Within GGA-PBE, WV₃O₈ (P1) is found to have a maximum atom-resolved spin moment of 1.253 μB.

LiMnAsO4 (I-4) (+1.6% uniaxial strain along [001], other dimensions held) was studied in GGA-PBE, where its maximum atom-resolved spin moment equals 4.426 μB, its strain-induced change in total energy equals 0.447 meV atom⁻¹ and its axial stress under uniaxial loading (tensile positive) equals 1.006 GPa.

V₂HfGeSi (Pbcm) was studied in GGA-PBE, where its maximum atom-resolved spin moment equals 0.000 μB.

VSe (Cmcm) (+3% biaxial strain in (001), no Poisson relaxation) was studied in GGA-PBEsol, where its maximum atom-resolved spin moment equals 2.072 μB, its strain-induced change in total energy equals 16.77 meV atom⁻¹ and its half-trace of the in-plane stress tensor (compression negative) equals 5.064 GPa.

RhNiCa₃O₆ (R3̄c) was studied in r²SCAN, where its maximum atom-resolved spin moment equals 1.560 μB.

Within r²SCAN, FeLaBa₃O₆ (R3̄c) is found to have a maximum atom-resolved spin moment of 4.050 μB.

Within PBE+U, Zn₆CuGd₃Mg₈ (P6̄2m) is found to have a maximum atom-resolved spin moment of 7.010 μB.

Within r²SCAN, Mn₂LaNaF₈ (I422) is found to have a maximum atom-resolved spin moment of 4.630 μB.

Within PBE+U, CaLuVO4 (Aem2) is found to have a maximum atom-resolved spin moment of 1.850 μB.

MnK₂C₂O₆ (Fdd2) was studied in r²SCAN, where its maximum atom-resolved spin moment equals 4.540 μB.

Within r²SCAN, MnSe₂O₆ (P2₁/c) is found to have a maximum atom-resolved spin moment of 2.856 μB.

CdGd₂O₄ (I4/mmm) (pressurized to 4 GPa) was studied in GGA-PBEsol, where its maximum atom-resolved spin moment equals 6.776 μB.

Within r²SCAN, VMnRb₂F₈ (P2/c) is found to have a maximum atom-resolved spin moment of 3.850 μB.

Within GGA-PBEsol, NbMoO5 (Amm2) (+1% biaxial strain in the (010) plane) (remark: doubtful) is found to have a maximum atom-resolved spin moment of 0.434 μB.

ZnMn₂CdTe₄ (Cm) (ε_biax = -1% in the (001) plane) was studied in GGA-PBE, where its maximum atom-resolved spin moment equals 4.792 μB.

Fe₄Mn₃TlO₁₂ (C2/m) was studied in PBE+U, where its maximum atom-resolved spin moment equals 4.280 μB.

Within r²SCAN, CoBa₃O₄F (I4/mcm) is found to have a maximum atom-resolved spin moment of 2.880 μB.

perovskite MnCaO₃ (Pnma) (spins antiparallel between neighbouring (010) planes) was studied in r²SCAN, where its maximum atom-resolved spin moment equals 2.743 μB and its energy relative to the FM-initialized state equals -22.41 meV per Mn atom. Measurements on MnCaO3 (perovskite, Pnma) find an ordered moment of 2.7 μB (for Mn, 97% of Mn as Mn4+).

Within r²SCAN, CrTl₂LiF₆ (Fm3̄m) is found to have a maximum atom-resolved spin moment of 2.870 μB.

Ba3TaTi2O9 (P4/mmm) (-4.5% uniaxial strain along [100]) was studied in revPBE, where its maximum atom-resolved spin moment equals 0.002 μB.

Within r²SCAN, C15 Al₂Eu is found to have a maximum atom-resolved spin moment of 6.499 μB.

Mn₂SrBaO₆ (P6₃/mmc) was studied in PBE+U, where its maximum atom-resolved spin moment equals 3.020 μB.

Within PBE+U, VRbCsF₇ (Pmmn) is found to have a maximum atom-resolved spin moment of 0.000 μB.

W₃VS₇Se (P3m1) was studied in LDA (remark: doubtful: the smearing may have much effect on the result), where its maximum atom-resolved spin moment equals 0.029 μB.

AgCrSiO4 (Pnma) was studied in r²SCAN, where its maximum atom-resolved spin moment equals 2.890 μB.

Within GGA-PBE, Sc2Fe3NiSi4 (Pma2) is found to have a maximum atom-resolved spin moment of 1.450 μB.

Within PBE+U, FeCdCsF₆ (Imma) is found to have a maximum atom-resolved spin moment of 4.420 μB.

A freestanding sheet of Ge₂MoCrTe₆ (+0.5% in-plane uniaxial strain perpendicular to the shortest lattice vector) was studied in GGA-PBE, where its maximum atom-resolved spin moment equals 2.926 μB, its strain-induced change in total energy equals 0.103 meV atom⁻¹ and its uniaxial stress as force per unit width (positive for tension) equals 0.247 N/m.

RbMn3TaO9 (P-6c2) was studied in PBE+U, where its maximum atom-resolved spin moment equals 3.150 μB.

Cs2BiVO4 (C2) was studied in GGA-PBE (remark: doubtful), where its maximum atom-resolved spin moment equals 1.087 μB.

V₅B₄C₂ (Cmmm) was studied in GGA-PBE, where its maximum atom-resolved spin moment equals 0.000 μB.

Within GGA-PBE, LuCr6Ga6 (P6/mmm) is found to have a maximum atom-resolved spin moment of 0.000 μB.